Simulation summary

r²SCAN predicts that Pb2Si13Sn (space group P-42m, #111) (+1.2% equibiaxial strain in (001)) has a cell volume per atom of 23.2 Å3/atom.